Nb2Sn3 [Cmce], (001) surface, 7.1 Å film by r²SCAN => DOS within ~0.2 eV of E$_{F}$ 0.609 states/eV per atom
FeIrB [Fdd2], (100) surface, 8.4 Å film by GGA-PBEsol => DOS within ~0.2 eV of E$_{F}$ 0.641 states/eV per atom, spin polarization near the Fermi level -41.03 %, maximum local spin moment 2.708 μB
Sn$_{3}$TiSr [P6$_{3}$/mmc, no. 194] by r²SCAN => DOS within ~0.2 eV of E$_{F}$ 0.558 states/eV per atom
NiVLaP$_{2}$ [I$\bar{4}$m2, no. 119], (100) face, 5.7-Å-thick slab by HSE06 => DOS within ~0.2 eV of E$_{F}$ 0.227 states/eV per atom, spin polarization near the Fermi level 35.16 %, maximum local spin moment 2.140 μB
TaZrTiSe$_{6}$ [R3, no. 146], two-dimensional crystal, 2L by LDA => DOS within ~0.2 eV of E$_{F}$ 0.459 states/eV per atom
GaCu$_{2}$Y$_{3}$Mg$_{3}$ [P$\bar{6}$2m, no. 189], (10$\bar{1}$0) face, 19.3-Å-thick slab by LDA => DOS within ~0.2 eV of E$_{F}$ 0.757 states/eV per atom
Al$_{2}$PtRhLa [P4/nmm, no. 129] by OFR2 => DOS within ~0.2 eV of E$_{F}$ 0.556 states/eV per atom
Ga$_{2}$Co$_{3}$Fe [P4/mmm, no. 123], (110) face, 8.0-Å-thick slab by HSE12s (remark: doubtful: the cells may be in different spin or electronic states, so their differences needn't come from the stated change) => DOS within ~0.2 eV of E$_{F}$ 0.231 states/eV per atom, spin polarization near the Fermi level -11.59 %